Simulation summary

At the BEEF-vdW on rev-vdW-DF2 geometries level, an ordered monolayer of the carboxylic acid C3H6O2 (R-COOH → RCOO* + ½ H2, R = ethyl) on clean Cu(111) (3.64 molecules per square nanometre, with 1 in the computational cell) (remark: not checked against measurements) shows a grafting energy per molecule from the vapour onto the ungrafted surface (favourable when negative) of -0.46 eV and a Φ_bare of 4.98 eV.
At the rev-vdW-DF2 level, an ordered monolayer of the phosphonic acid C12H11O3P (R-PO(OH)2 → RPO3H* + H*, R = biphenyl-4-yl, H* on a surface anion) on bare (0001)-oriented α-Al2O3 substrate (2.56 molecules per square nanometre, with 1 in the computational cell) (remark: not checked against measurements; protons moved, so the layer isn't quite the equation's product; includes a rearrangement of the surface) shows a grafting energy per molecule from the vapour onto the ungrafted surface (favourable when negative) of -4.74 eV and a monolayer formation energy per unit area from the uncoated surface and the gas (negative if favourable) of -12.1 eV/nm².
According to BEEF-vdW on rev-vdW-DF2 geometries, an ordered monolayer of the phosphonic acid C7H9O3P (R-PO(OH)2 → RPO3H* + H*, R = benzyl, H* on a surface anion) on bare wurtzite ZnO(10-10) (3.98 molecules per nm², 2 per cell) (remark: not checked against measurements; protons moved, so the layer isn't quite the equation's product) has a grafting energy per molecule from the vapour onto the ungrafted surface (favourable when negative) of -2.72 eV.
At the BEEF-vdW on rev-vdW-DF2 geometries level, an ordered monolayer of the silanetriol C4H12O3Si (O-H* + R-Si(OH)3 → O-Si(OH)2R* + H2O, R = butyl) on hydroxylated (0001) surface of α-quartz SiO2 (geminal silanols, 9.7 OH/nm²) (3.25 molecules per square nanometre, with 2 in the computational cell) (remark: not checked against measurements; the silanes aren't cross-linked; includes a rearrangement of the surface) shows a grafting energy per molecule from the vapour onto the ungrafted surface (favourable when negative) of -0.44 eV.
According to r2SCAN+rVV10 on rev-vdW-DF2 geometries, an ordered monolayer of the phosphonic acid C6H6F9O3P (R-PO(OH)2 → RPO3H* + H*, R = 1H,1H,2H,2H-perfluorohexyl, H* on a surface anion) on bare Cu2O(111) (3.23 molecules per nm², 1 per cell) (remark: not checked against measurements; a non-stoichiometric surface may be more stable; includes a rearrangement of the surface) has a grafting energy per molecule from the vapour onto the ungrafted surface (favourable when negative) of -2.90 eV.
According to BEEF-vdW on rev-vdW-DF2 geometries, an ordered monolayer of the phosphonic acid C12H24F3O3P (R-PO(OH)2 → RPO3H* + ½ H2, R = 12,12,12-trifluorododecyl) on clean Ru(0001) (3.97 molecules per square nanometre, with 1 in the computational cell) (remark: not checked against measurements) has a grafting energy per molecule from the vapour onto the ungrafted surface (favourable when negative) of -2.35 eV and a Φ_bare of 5.23 eV.
According to r2SCAN+rVV10 on rev-vdW-DF2 geometries, an ordered monolayer of the carboxylic acid C13H26O2 (R-COOH → RCOO* + ½ H2, R = dodecyl) on clean Ag(111) (5.56 molecules per square nanometre, with 2 in the computational cell) (remark: not checked against measurements) has a grafting energy per molecule from the vapour onto the ungrafted surface (favourable when negative) of -1.47 eV and a Φ_bare of 4.53 eV.
According to r2SCAN+rVV10 on rev-vdW-DF2 geometries, an ordered monolayer of the carboxylic acid C5H10O2 (R-COOH → RCOO* + H*, R = butyl, H* on a surface anion) on bare (001)-oriented monoclinic WO3 surface (1.84 molecules per square nanometre, with 1 in the computational cell) (remark: not checked against measurements; protons moved, so the layer isn't quite the equation's product) has a grafting energy per molecule from the vapour onto the ungrafted surface (favourable when negative) of -1.67 eV.
At the r2SCAN+rVV10 on rev-vdW-DF2 geometries level, an ordered monolayer of the alkyne C14H26 (R-C≡CH → RCC* + ½ H2, R = dodecyl) on clean Mo(110) (3.58 molecules per square nanometre, with 1 in the computational cell) (remark: not checked against measurements) shows a grafting energy per molecule from the vapour onto the ungrafted surface (favourable when negative) of -4.65 eV and a Φ_bare of 4.76 eV.
According to optB88-vdW on rev-vdW-DF2 geometries, an ordered monolayer of the thiol C18H38S (R-SH → RS* + ½ H2, R = octadecyl) on unfunctionalized TiN(100) (3.2 molecules per square nanometre, with 2 in the computational cell) (remark: not checked against measurements) has a grafting energy per molecule from the vapour onto the ungrafted surface (favourable when negative) of -3.33 eV.
According to r2SCAN+rVV10 on rev-vdW-DF2 geometries, an ordered monolayer of the amine C6H7N (R-NH2 → RNH2*, R = phenyl) on pristine anatase TiO2(101) (2.58 molecules per square nanometre, with 1 in the computational cell) (remark: not checked against measurements) has a grafting energy per molecule from the vapour onto the ungrafted surface (favourable when negative) of -1.53 eV.
According to BEEF-vdW on rev-vdW-DF2 geometries, an ordered monolayer of the alkene C6H12 (Ge-H* + R-CH=CH2 → Ge-CH2CH2R*, R = butyl) on (2×1) phase of H on Ge(100) with all dimers doubly occupied (one H per dimer atom) (3.13 molecules per square nanometre, with 1 in the computational cell) (remark: not checked against measurements) has a grafting energy per molecule from the vapour onto the ungrafted surface (favourable when negative) of -1.35 eV.
At the rev-vdW-DF2 level, an ordered monolayer of the carboxylic acid C13H10O2 (R-COOH → RCOO* + ½ H2, R = biphenyl-4-yl) on bare W(110) (4.72 molecules per nm², 2 per cell) (remark: not checked against measurements) shows a grafting energy per molecule from the vapour onto the ungrafted surface (favourable when negative) of -2.82 eV, a monolayer formation energy per unit area from the uncoated surface and the gas (negative if favourable) of -13.3 eV/nm² and a Φ_bare of 5.07 eV.
According to BEEF-vdW on rev-vdW-DF2 geometries, an ordered monolayer of the thiol C4H10S (R-SH → RS* + ½ H2, R = butyl) on clean Ni(111) (4.81 molecules per square nanometre, with 1 in the computational cell) (remark: not checked against measurements) has a grafting energy per molecule from the vapour onto the ungrafted surface (favourable when negative) of -1.47 eV and a Φ_bare of 5.28 eV.
According to r2SCAN+rVV10 on rev-vdW-DF2 geometries, an ordered monolayer of the thiol C12H26S (R-SH → RS* + ½ H2, R = dodecyl) on bare Pt(111) (4.28 molecules per nm², 2 per cell) (remark: not checked against measurements) has a grafting energy per molecule from the vapour onto the ungrafted surface (favourable when negative) of -2.67 eV and a Φ_bare of 5.84 eV.
According to rev-vdW-DF2, an ordered monolayer of the carboxylic acid C3H6O2 (R-COOH → RCOO* + H*, R = ethyl, H* on a surface anion) on bare (-111)-oriented monoclinic HfO2 surface (2.29 molecules per square nanometre, with 1 in the computational cell) (remark: not checked against measurements) has a grafting energy per molecule from the vapour onto the ungrafted surface (favourable when negative) of -2.66 eV and a monolayer formation energy per unit area from the uncoated surface and the gas (negative if favourable) of -6.1 eV/nm².
According to BEEF-vdW on rev-vdW-DF2 geometries, an ordered monolayer of the phosphonic acid C12H27O3P (R-PO(OH)2 → RPO3* + H2, R = dodecyl) on bare Au(111) (3.43 molecules per nm², 1 per cell) (remark: not checked against measurements; without the herringbone reconstruction) has a grafting energy per molecule from the vapour onto the ungrafted surface (favourable when negative) of 0.83 eV and a Φ_bare of 5.37 eV.
At the optB88-vdW on rev-vdW-DF2 geometries level, an ordered monolayer of the phosphonic acid C6H7O3P (R-PO(OH)2 → RPO3* + H2, R = phenyl) on clean Co(0001) (3.81 molecules per square nanometre, with 2 in the computational cell) (remark: not checked against measurements) shows a grafting energy per molecule from the vapour onto the ungrafted surface (favourable when negative) of -1.84 eV.
At the rev-vdW-DF2 level, an ordered monolayer of the aminosilane C16H37NSi (O-H* + R-SiMe2(NMe2) → O-SiMe2R* + HNMe2, R = dodecyl) on β-Si3N4(0001) substrate with 6.0 OH sites/nm² and 6.0 NH sites/nm² (2 molecules per square nanometre, with 1 in the computational cell) (remark: not checked against measurements) shows a grafting energy per molecule from the vapour onto the ungrafted surface (favourable when negative) of -1.62 eV and a monolayer formation energy per unit area from the uncoated surface and the gas (negative if favourable) of -3.2 eV/nm².
According to r2SCAN+rVV10 on rev-vdW-DF2 geometries, an ordered monolayer of the carboxylic acid C5H10O2 (R-COOH → RCOO* + ½ H2, R = butyl) on clean Ta(110) (3.72 molecules per square nanometre, with 2 in the computational cell) (remark: not checked against measurements; a carboxylate has bent over, and binds through its carbon too) has a grafting energy per molecule from the vapour onto the ungrafted surface (favourable when negative) of -3.41 eV.
At the rev-vdW-DF2 level, an ordered monolayer of the sulfonic acid C8H18O3S (R-SO3H → RSO3* + H*, R = octyl, H* on a surface anion) on bare (-111)-oriented monoclinic ZrO2 surface (4.51 molecules per square nanometre, with 2 in the computational cell) (remark: not checked against measurements) shows a grafting energy per molecule from the vapour onto the ungrafted surface (favourable when negative) of -2.76 eV and a monolayer formation energy per unit area from the uncoated surface and the gas (negative if favourable) of -12.4 eV/nm².